Calculated properties

| formula | space group | system | method | result |
|---|---|---|---|---|
| CuSrBaO2Se | I4/mmm | +0.5% equibiaxial strain in (001) | HSE06 hybrid DFT | V/N 19.1 A^3/atom |
| Sc5LaO9 | Cm | under uniaxial strain of -1.6% in the [010] direction | r2SCAN meta-GGA | E_strain 2.201 meV per atom; uniaxial stress (+ tensile, − compressive) -3.722 GPa |
| Ba3SiS4O | R3m | - | HSE06 hybrid DFT | theoretical density 3.844 g/cm³; average nearest-neighbor distance ⟨dNN⟩ 2.347 Å; lattice parameter along the a axis 9.239 Å; c 10.24 Å; mean radius of the first coordination shell around the silicon site 1.621 Å |
| In3P2As | C2/m | - | DFT (PBEsol) | directional harmonic mean hole mass ⟨1/mh*⟩⁻¹ 0.079 m_0; GH 28.97 GPa; modulus of elasticity (Hill average) 74.20 GPa; Poisson's ratio νH in the Hill approximation 0.281; Vickers hardness (empirical model) 4.375 GPa |